Calculated properties

Co3CuAl2 (P4mm) / BEEF-vdW / calculated bandgap energy: 0.00 eV
Rh₂Ta (No. 194) / WC / calculated bandgap energy: 0.00 eV
CdRa₂SeO₆ (No. 225) / MGGAC / calculated bandgap energy: 0.64 eV
In₄TlRb₃Se₄ (No. 8) / AM05 / calculated bandgap energy: 0.00 eV